Relaxed structures from a DFT study of these cases:
- interstitial P in TaSi2 (P6222)
- a neutral Si vacancy in TaSi2 (P6222)
- P trapped at a vacancy of Si in TaSi2 (P6222)
- a neutral Ta vacancy in TaSi2 (P6222)
- P trapped at a vacancy of Ta in TaSi2 (P6222)
- P migration by the interstitial mechanism in TaSi2 (P6222); on the way P takes a site of Si and pushes that atom out

They can include metastable forms, forms that only their symmetry keeps from distorting, and reference structures, such as a clean host or a free molecule. Many lattices were held, and may come from another functional. Learned potentials proposed many of the starting structures, and made any amorphous part.

A supercell (1 P, 108 Si and 53 Ta atoms), relaxed in r2SCAN:
162
Lattice="0 0 13.1182 14.3445 0 0 -7.1723 12.4227 0" pbc="T T T"
Si 0.98 0.666 0.958
Si -3.369 11.756 0.957
Si 5.952 0.675 1.09
Si 10.694 0.654 1.092
Ta 3.581 2.05 1.096
Ta 8.375 2.074 1.093
Ta 13.144 2.065 1.101
Si 1.257 3.478 1.094
Si 6.035 3.482 1.094
Si 10.82 3.489 1.093
Si -1.253 4.799 1.09
Si 3.527 4.795 1.097
Si 8.309 4.796 1.091
Ta -3.587 6.212 1.093
Ta 1.199 6.21 1.093
Ta 5.978 6.211 1.094
Si -1.136 7.623 1.09
Si 3.647 7.626 1.091
Si 8.429 7.627 1.097
Si -3.646 8.945 1.094
Si 1.136 8.934 1.093
Si 5.921 8.94 1.094
Ta 3.581 10.348 1.093
Ta -5.97 10.372 1.096
Ta -1.188 10.357 1.1
Si 6.004 11.747 1.09
Si 1.262 11.769 1.092
P -4.779 12.421 2.532
Ta 7.178 0.003 3.286
Si -0.02 1.293 3.332
Si 4.796 1.3 3.295
Si 9.565 1.306 3.282
Si 7.162 2.827 3.279
Si 11.962 2.828 3.288
Si 2.403 2.893 3.306
Ta 9.563 4.137 3.28
Ta -0.001 4.161 3.278
Ta 4.787 4.155 3.286
Si 2.392 5.449 3.281
Si -2.388 5.451 3.277
Si 7.172 5.453 3.28
Si -0.001 6.971 3.277
Si 4.784 6.969 3.28
Si 9.563 6.974 3.281
Ta -2.388 8.262 3.277
Ta 2.393 8.285 3.28
Ta 7.168 8.267 3.286
Si -4.792 9.53 3.306
Si -0.007 9.595 3.288
Si 4.793 9.595 3.279
Si -2.368 11.129 3.332
Si 2.391 11.116 3.282
Si 7.16 11.122 3.296
Ta 4.777 12.419 3.286
Si 3.506 0.637 5.363
Si -5.894 11.785 5.362
Si 8.427 0.654 5.473
Si 13.197 0.653 5.482
Ta 1.19 2.089 5.483
Ta 5.975 2.075 5.471
Ta 10.752 2.073 5.469
Si -1.251 3.482 5.464
Si 3.537 3.484 5.473
Si 8.301 3.483 5.467
Si 1.261 4.803 5.462
Si 6.034 4.8 5.472
Si 10.813 4.796 5.467
Ta -1.194 6.211 5.46
Ta 3.59 6.216 5.466
Ta 8.365 6.206 5.466
Si -3.65 7.619 5.462
Si 1.142 7.626 5.467
Si 5.921 7.622 5.473
Si -1.138 8.94 5.464
Si 3.655 8.939 5.467
Si 8.418 8.938 5.473
Ta -3.579 10.334 5.483
Ta 1.203 10.35 5.469
Ta 5.981 10.347 5.471
Si -1.242 11.769 5.482
Si 3.529 11.768 5.473
Si 1.133 0.636 7.625
Si 5.904 0.655 7.647
Ta 3.596 2.067 7.638
Si 3.527 4.797 7.65
Si 8.429 7.625 7.65
Ta 8.359 10.355 7.638
Si -3.522 11.786 7.625
Si 6.051 11.768 7.646
Si 10.694 0.656 7.653
Ta 8.363 2.07 7.653
Ta 13.145 2.073 7.654
Si 1.26 3.485 7.65
Si 6.037 3.483 7.655
Si 10.821 3.488 7.652
Si -1.255 4.799 7.651
Si 8.307 4.795 7.653
Ta -3.584 6.21 7.654
Ta 1.195 6.212 7.654
Ta 5.978 6.211 7.659
Si -1.134 7.623 7.651
Si 3.648 7.627 7.654
Si -3.648 8.937 7.65
Si 1.134 8.934 7.653
Si 5.918 8.939 7.655
Ta -1.19 10.349 7.655
Ta 3.592 10.352 7.653
Si 1.262 11.766 7.653
Ta 2.392 0 9.827
Ta 7.176 0.002 9.833
Si 0.009 1.302 9.818
Si 4.786 1.314 9.827
Si 9.566 1.311 9.839
Si 2.398 2.832 9.817
Si 7.174 2.836 9.839
Si 11.953 2.834 9.839
Ta 0.002 4.138 9.836
Ta 4.782 4.143 9.84
Ta 9.564 4.143 9.841
Si -2.388 5.449 9.838
Si 2.393 5.448 9.838
Si 7.175 5.45 9.841
Si -0.001 6.973 9.838
Si 4.78 6.972 9.841
Si 9.563 6.974 9.838
Ta -2.391 8.284 9.836
Ta 2.392 8.279 9.841
Ta 7.173 8.279 9.84
Si -4.787 9.59 9.817
Si 0.002 9.588 9.839
Si 4.781 9.586 9.839
Si -2.397 11.12 9.818
Si 2.39 11.111 9.839
Si 7.169 11.108 9.827
Ta 4.779 12.421 9.833
Si 3.635 0.679 11.99
Si 8.43 0.658 12.023
Si 13.197 0.66 12.009
Ta 1.195 2.08 11.991
Ta 5.983 2.071 12.018
Ta 10.763 2.07 12.025
Si -1.252 3.484 12.025
Si 3.526 3.481 12.027
Si 8.309 3.487 12.025
Si 1.255 4.799 12.023
Si 6.036 4.795 12.028
Si 10.82 4.796 12.024
Ta -1.195 6.211 12.022
Ta 3.588 6.207 12.026
Ta 8.367 6.215 12.026
Si -3.644 7.623 12.023
Si 1.136 7.626 12.024
Si 5.919 7.627 12.028
Si -1.137 8.938 12.024
Si 3.646 8.935 12.025
Si 8.429 8.941 12.026
Ta -3.584 10.342 11.991
Ta 1.192 10.352 12.026
Ta 5.972 10.352 12.018
Si -6.025 11.743 11.99
Si -1.242 11.762 12.009
Si 3.526 11.764 12.023
